Computed values

Task: estimate the PBEsol result for LuBiO2 (R-3m).
Answer: V/N 17.3 Å^3/atom

Task: estimate the r2SCAN result for inverse perovskite Ti3AlN (uniaxial [001] strain of +2.4%).
Answer: density 4.386 g/cm³, nearest-neighbor distance averaged over all atoms 2.219 Å, minimum first-shell coordination distance d_min of N 2.036 Å, maximum distance from N to its first-shell neighbors 2.108 Å and mean transverse normal strain -1.087 %

Task: estimate the PET-OMAD-S (machine-learned potential) result for KHfS2 (R-3m) (remark: without LO-TO splitting).
Answer: highest Γ-point phonon frequency 327 cm⁻¹

Task: estimate the HSE06 result for SrGeF (R-3m, no. 166).
Answer: formation energy -2.26 eV/atom

Task: estimate the PBEsol result for Ga3AsTe3 (R3m, no. 160).
Answer: density 6.006 g/cm³, nearest-neighbor distance averaged over all atoms 2.840 Å, a-axis length 10.01 Å, lattice parameter c 6.369 Å and ⟨dNN⟩ (Ga site, 14-fold coordination) 3.545 Å

Q: What does PBEsol+DMFT give for Al2Co7Ni (P3m1, no. 156) (at a pressure of 20 GPa)?
A: The max. long-lived d moment (PM state) is 0.684 Bohr magnetons, the largest instantaneous d-shell magnetic moment is 1.576 Bohr magnetons and the quasiparticle mass renormalisation is 1.799.

Task: estimate the rVV10 result for VPd3 (P63/mmc, no. 194) (under biaxial strain of +0.75% in the (0001) plane).
Answer: strain energy per atom 1.714 meV atom⁻¹ and average of the two in-plane principal stresses (tension taken as positive) 2.272 GPa

Q: What does PBEsol give for ZrNbVN3 (Imm2, no. 44)?
A: The a-axis length is 3.063 Å, the b-axis lattice constant is 4.376 Å, the lattice parameter c is 9.266 Å, the density is 7.410 g/cm³, the nearest-neighbor distance averaged over all atoms is 2.129 Å and the minimum first-shell coordination distance d_min of N is 2.071 Å.

Task: estimate the LDA result for V9O17 (P-1) (-0.75% biaxial strain in the (001) plane).
Answer: total magnetic moment per atom 0.42 μ_B/atom

Q: What does PBEsol give for Li6Pb4TaNbN8 (C2, no. 5) (keeping the Li6Ba4TaNbN8 lattice)?
A: The median energy of optical excitations is 4.160 eV.

Task: estimate the r2SCAN result for Co3PtCu (R3m, no. 160) (at a pressure of 7.5 GPa).
Answer: total magnetic moment per atom 1.13 μ_B/atom

Q: What does PBEsol give for CdSiCl6 (R-3, no. 148)?
A: The formation energy is -1.04 eV/atom.